Simulation summary

1. TaMoN on Ge(111): r2SCAN γ_int 0.71 J/m2
2. ZrRh3 on 3C-SiC(001): r2SCAN γ_int 1.46 J/m2
3. film of Zr2Rh on 6H-SiC (0001): r2SCAN γ_int 0.89 J/m2
4. WIr3 on SiGe(001): r2SCAN γ_int 0.54 J/m2
5. film of PdGe on Si (111): r2SCAN γ_int 0.36 J/m2
6. film of Mg2Y on AlGaN2 (0001): r2SCAN γ_int -0.55 J/m2
7. PtBi2 on 6H-SiC(000-1): r2SCAN γ_int 1.39 J/m2
8. film of In on F-terminated diamond (111): r2SCAN γ_int -5.40 J/m2